With HSE06+SOC, we obtain for GaAl2Te3 (C2/m) a undoped Seebeck coefficient (best conducting, 900 K) of -55 μV/K and a undoped Seebeck coefficient (third, 900 K) of -124 μV/K. With r2SCAN+rVV10 with HSE06 band edges, we obtain for I4/mmm Bi2O2Te(103) on P-4m2 CdZnTe2(112) [zincblende (110)] a conduction offset (film less substrate) of -1.40 eV. With r2SCAN meta-GGA, we obtain for lanthanum ultraphosphate (P21/c, no. 14) (at 300 kelvin) a lattice thermal conductivity within one 100 nm grain (a) of 1.7 W/(m K), a lattice thermal conductivity within one 100 nm grain (b) of 0.61 W/(m K) and a lattice thermal conductivity within one 100 nm grain (c) of 1.2 W/(m K). With r2SCAN+rVV10, we obtain for Ba2Pt3AuBi4 (P-4m2, no. 115) a field gradient Vzz (Au) of -4.51 ×10²¹ V/m² and a field gradient's asymmetry (Au) of 0.00.